{"compound": "trigonal RhPtNiAl3", "space_group": "P3m1", "method": "DFT-PBEsol", "lowest optical phonon frequency at Γ (imaginary shown as negative) [1/cm]": 105.2}
{"compound": "rhombohedral Ti2CoAl3", "space_group": "R-3m", "system": "at 8 GPa", "method": "DFT-r2SCAN", "lowest optical phonon frequency at Γ (imaginary shown as negative) [1/cm]": 126.9}
{"compound": "tetragonal BaZnIn3", "space_group": "I4mm", "method": "vdW-DF2", "lowest optical phonon frequency at Γ (imaginary shown as negative) [1/cm]": 32.19}
{"compound": "BaPdZn2Si", "space_group": "I4mm", "system": "+1.5% shear strain between [110] and [001]", "method": "SevenNet-l3i5 (machine-learned potential)", "lowest optical phonon frequency at Γ (imaginary shown as negative) [1/cm]": 63.03}
{"compound": "tetragonal BaMg4Sn2Si", "space_group": "P4/mmm", "system": "lattice parameters set to BaMg4Ge2Si values", "method": "DFT-PBEsol", "lowest optical phonon frequency at Γ (imaginary shown as negative) [1/cm]": 53.17}
{"compound": "hexagonal Ba2AgCuSb2", "space_group": "P-6m2", "method": "MACE-MPA-0 (machine-learned potential)", "lowest optical phonon frequency at Γ (imaginary shown as negative) [1/cm]": 59.37}
{"compound": "LuCuSn", "space_group": "P63mc", "method": "PET-MAD-S 1.6 (machine-learned potential)", "lowest optical phonon frequency at Γ (imaginary shown as negative) [1/cm]": 87.29}
{"compound": "Na2LiRhCl6", "space_group": "R3", "system": "-0.8% uniaxial strain along [0001]", "method": "DFT-PBEsol", "lowest optical phonon frequency at Γ (imaginary shown as negative) [1/cm]": 58.63, "average high-frequency dielectric constant": 3.132, "n_avg (long-wavelength limit, mean over directions)": 1.770, "birefringence (n_e − n_o)": -0.145}
{"compound": "tetragonal RbF2", "space_group": "I4/mmm", "system": "+2% [100] uniaxial strain", "method": "SevenNet-l3i5 (machine-learned potential)", "lowest optical phonon frequency at Γ (imaginary shown as negative) [1/cm]": 110.0}
{"compound": "trigonal NaScCdCl6", "space_group": "P3", "method": "DFT-r2SCAN", "lowest optical phonon frequency at Γ (imaginary shown as negative) [1/cm]": 28.99}
{"compound": "1T-HfSe2", "space_group": "P-3m1", "system": "-2.4% uniaxial strain along [11-20]", "method": "PET-OMAD-S+D3(BJ) (machine-learned potential)", "lowest optical phonon frequency at Γ (imaginary shown as negative) [1/cm]": 106.5}
{"compound": "trigonal PbRuTeO6", "space_group": "P312", "system": "+2% (0001) biaxial strain", "method": "DFT-r2SCAN", "lowest optical phonon frequency at Γ (imaginary shown as negative) [1/cm]": 69.28}
{"compound": "tetragonal SrGaInS4", "space_group": "P4/nbm", "method": "DFT-PBEsol", "lowest optical phonon frequency at Γ (imaginary shown as negative) [1/cm]": 52.15, "average high-frequency dielectric constant": 5.858, "n_avg (long-wavelength limit, mean over directions)": 2.420, "birefringence (n_e − n_o)": 0.317}
{"compound": "cubic TaRhCu4", "space_group": "F-43m", "method": "PET-OMat-S (machine-learned potential)", "lowest optical phonon frequency at Γ (imaginary shown as negative) [1/cm]": 99.78}
{"compound": "rhombohedral RbScTe2", "space_group": "R-3m", "system": "-0.5% [1-100] uniaxial strain", "method": "DFT-PBEsol", "lowest optical phonon frequency at Γ (imaginary shown as negative) [1/cm]": 67.45}
{"compound": "ScAlNAs", "space_group": "R3m", "system": "on the lattice of GaAlNAs", "method": "DFT-PBEsol", "lowest optical phonon frequency at Γ (imaginary shown as negative) [1/cm]": -29.82}
{"compound": "Ba4MgSe5", "space_group": "R-3m", "method": "DFT-PBEsol", "lowest optical phonon frequency at Γ (imaginary shown as negative) [1/cm]": 39.95, "average high-frequency dielectric constant": 5.991, "n_avg (long-wavelength limit, mean over directions)": 2.448, "birefringence (n_e − n_o)": 0.004}
{"compound": "tetragonal AgCuGa2Se4", "space_group": "I-4", "system": "at 6 GPa", "method": "DFT-HSE06", "lowest optical phonon frequency at Γ (imaginary shown as negative) [1/cm]": 30.94}
{"compound": "K2ThSb2", "space_group": "P-3m1", "method": "DFT-r2SCAN", "lowest optical phonon frequency at Γ (imaginary shown as negative) [1/cm]": 81.44}
{"compound": "AgTaO3", "space_group": "Pm-3m", "method": "DFT-r2SCAN", "remark": "doubtful: two programs disagree under PBEsol", "lowest optical phonon frequency at Γ (imaginary shown as negative) [1/cm]": 18.20}
{"compound": "monoclinic AgAl2Te3I", "space_group": "Cm", "method": "MACE-MPA-0 (machine-learned potential)", "lowest optical phonon frequency at Γ (imaginary shown as negative) [1/cm]": 26.34}
{"compound": "B1 indium monophosphide", "system": "-2.25% uniaxial deformation along [111], cell otherwise fixed", "method": "DFT-PBEsol", "lowest optical phonon frequency at Γ (imaginary shown as negative) [1/cm]": 183.3}
{"compound": "hexagonal Hf2GeN", "space_group": "P63/mmc", "system": "+1.2% (0001) biaxial strain", "method": "DFT-HSE06", "lowest optical phonon frequency at Γ (imaginary shown as negative) [1/cm]": 65.10}
{"compound": "cubic KNa2P", "space_group": "Fm-3m", "method": "DFT-r2SCAN", "lowest optical phonon frequency at Γ (imaginary shown as negative) [1/cm]": 133.6}